- (101) surface of α-cristobalite SiO2 with 4.9 Q³ silanols per nm², reaction O-H* + AlH3(NMe3) → O-AlH2(NMe3)* + H2 (first ligand exchange), simulation cell of area 1.63 nm²: HSE06-D3(BJ)//r2SCAN+rVV10 (remark: not checked against measurements) reactant E_ad (negative for exothermic adsorption) -0.84 eV, overall reaction energy ΔE (isolated reactants → isolated products) -1.96 eV, energy of the separated products relative to the separated reactants for the best site identified -2.11 eV, reaction energy ΔE_r before product desorption, referenced to the separated reactants -2.05 eV, gaseous product desorption energy 0.09 eV
- GaN(10-10) with 1 ML of NH2 on Ga and 1 ML of H on N (1 ML = one per top-layer atom of that element), N atom (in C6H18HfN3; bonded to 2 C and Hf; one of 3 alike) of the adsorbed product of the step N-H* + Hf(NMe2)4 → N-Hf(NMe2)3* + HNMe2, θ = 1.01 nm⁻²: r2SCAN ΔSCF on r2SCAN+rVV10 geometries (remark: its lab check passed, but had no case like this; the product may have lower forms) BE(N 1s) relative to E_vac of the surface prior to adsorption (single-line experimental calibration) 401.42 eV, N 1s chemical shift referenced to the substrate's own N 1s line 0.35 eV, initial-state contribution to the N 1s core-level shift relative to the substrate peak -0.79 eV, core-hole screening contribution to the N 1s BE shift relative to the substrate signal 1.14 eV
- InGaZnO4 in a low-density amorphous state at 5.24 g/cm³, O atom (bonded to 4 In; 3.48 Å from the defect) at interstitial H (charge -1; as a hydroxyl; nearest metals Zn at 2.6 Å, In at 2.7 Å, Ga at 3.4 Å, Ga at 3.5 Å and Zn at 3.6 Å): r2SCAN (remark: not checked against measurements; a learned potential made the glass; metals trap two of the electrons, and in HSE06 such forms are almost never as stable as charge +1; includes a lasting rearrangement of the glass; without the cell's charged background, about 0.2 eV higher per unit of positive charge; with the core hole its sign may differ) O 1s BE shift (initial state only) vs. mean O BE of the defect-free film 0.29 eV, O 1s binding energy shift in the initial-state approximation, relative to the same atom without the defect -0.03 eV
- the gas-phase protolysis SiCl(CH3)2(OH) + H2O → SiCl(CH3)(OH)2 + CH4: PW6B95-D3(BJ)//ωB97X-D3(BJ) enthalpy of reaction at 298 K -112.0 kJ/mol
- solid Fe(C17H29)(C17H23) (C17H29 has SMILES CC(C)(C)c1cc(C(C)(C)C)[c-](C(C)(C)C)c1, C17H23 has SMILES CC(C)(C)c1c[c-](C(C)(C)C)c2ccccc12), molecular crystal in the P21/c structure, primitive cell of 4 formula units: rev-vdW-DF2 average length of the Fe–C bonds 2.088 Å, minimum intermolecular H–H distance 2.04 Å, closest approach of carbon and hydrogen atoms in different molecules 2.76 Å, minimum intermolecular C–C distance 3.54 Å
- gaseous Rh(C5Me5)(C2H4), name: (ethylene)(pentamethylcyclopentadienyl)rhodium: binary-encounter-Bethe (BEB) theory on G0W0 levels//ωB97X-D3(BJ) (remark: not checked against measurements) maximum total electron ionization cross section σ_max 41.7 Å², electron impact energy at maximum σ_ion 70 eV
- bilayer of GaSe-type Ga2SeTe (Se-Ga-Ga-Te from the bottom) on SnSe2 in AbC BaaB stacking, site letters run upward, cations lowercase and anions uppercase, layers constrained to equal in-plane lattice constants: rev-vdW-DF2 with spin-orbit coupling (remark: not checked against measurements; rough, as the gap is nearly or fully closed) E_VBM(Γ) − E_vac (top side) -4.791 eV, fraction of the VBM probability density in layer 1 from the bottom 0.00 %, fraction of the VBM probability density in layer 2 from the bottom 100 %, M-point conduction-band minimum (CBM) measured from the upper-surface vacuum level -4.968 eV, layer-projected weight of the conduction band minimum (CBM) on layer 1 from the bottom 98 %, layer-projected weight of the conduction band minimum (CBM) on layer 2 from the bottom 2 %
- diamond cubic elemental silicon, complex formed by substitutional Sb and substitutional Se (SbSi–SeSi), charge 0, spin 1/2, about C3v symmetry, nucleus: Si with 4 Si at 2.35 to 2.36 Å, 3.86 Å from the atom with the most spin, mean of 3 alike: PBEsol on HSE06 geometries (remark: probably depends on the cell's size) net unpaired spin inside the atomic Voronoi polyhedron 0.010 electrons